Computed values

Within vdW-DF-cx, a neutral missing S atom in shandite-type Co3Sn2S2 (simulation box of 28 atoms) is found to have a net spin moment of the cell of 4 μB and a largest spin moment on one atom of 0.747 μB.

A film, in (10-10) orientation, of ZnO (zinc oxide) (approximately 14 Å thick, with Cd on the outermost Zn sites) was studied in r²SCAN, where its ionization energy equals 5.10 eV.

PtNiGeSi in Pmm2, orthorhombic was studied in GGA-PBEsol, where its lattice constant a equals 3.338 Å, its lattice constant b equals 3.360 Å, its lattice constant c equals 4.879 Å, its density equals 10.76 g/cm³, its mean distance to the nearest neighbour equals 2.357 Å and its shortest distance between two atoms equals 2.350 Å.

Pb3S2Se(010) in Immm, orthorhombic (d_slab = 9.0 Å) was studied in r²SCAN+rVV10, where its ionization energy equals 4.59 eV.

Al2Ga2SbAs3 in Cmm2, orthorhombic was studied in GFN1-xTB (tight binding), where its shear modulus (Hill average) equals 22.65 GPa, its Young's modulus (Hill average) equals 60.39 GPa, its highest zone-centre vibration of the computed cell equals 335.1 cm⁻¹, its energy of mixing from Al4SbAs3 and Ga4SbAs3 in the P-43m structure equals -29.71 meV/atom, its Poisson's ratio (Hill average) equals 0.333 and its Vickers hardness (empirical estimate) equals 3.420 GPa.

Hf2TaC3 in I4/mmm, tetragonal was studied in MACE-MPA-0 (machine-learned potential) (remark: without LO-TO splitting), where its highest zone-center phonon equals 654 cm⁻¹.

Within GGA-PBE, HfNF(001) in P-1, triclinic (d_slab = 10.6 Å) is found to have an ionization energy of 5.21 eV.

InGa5P3As3 in Pm, monoclinic was studied in GGA-PBEsol, where its mean distance from As to its 4 nearest neighbours equals 2.463 Å.

Within PET-MAD-S 1.6 (machine-learned potential), C-site F (site 1 of 2) in HfZr4C2N3 in Cm, monoclinic (1 out of 6) is found to have a substitution energy of -2.94 eV.

Within PBE+D3(BJ), Sb substituting for Te (site 3 of 4) in MoSTe in P3m1 (1 in 12) (remark: doubtful) is found to have a net spin moment of the cell of 0.323 μB and a largest spin moment on one atom of 0.052 μB.

Within LDA, Cd2AuAg in Fm-3m, cubic is found to have a lattice constant a of 6.539 Å. As measured, it has a = 6.646 Å (Heusler, 24.82 Ag, 25.11 Au, 50.07 at.% Cd).

Within GGA-PBE, Mo-site Bi (site 1 of 3) in TiMoN2 in P-6, hexagonal (1 out of 9) is found to have a substitution energy of 5.37 eV.